Simulation summary

HSE06 run on orthorhombic tridymite (SiO₂) (C222₁), +2% uniaxial strain along [100] finished: theoretical E_gap = 7.33 eV; vs experiment: unstrained SiO2 (phase not stated): band gap = 9.0 eV (indirect)
PET-OMat-S (machine-learned potential) run on Ti₂Nb₃Co₅ (P4/mmm), on the lattice of Ti2Nb3Ru5 finished: bulk modulus = 111 GPa
HSE06 run on Hf₇Mo (P4/mmm) finished: near-Fermi-level density of states (DOS, window half-width ≈ 0.2 eV) = 1.064 states/eV per atom
MACE-MPA-0 (machine-learned potential) run on Na₃TaO₄ (I-42m) finished: elastic modulus C44 = 24.85 GPa, ν (Hill average) = 0.328, vL (polycrystal) = 4.082 km/s, transverse acoustic velocity vT in polycrystalline form = 2.064 km/s, Debye temperature from elastic constants = 270.0 K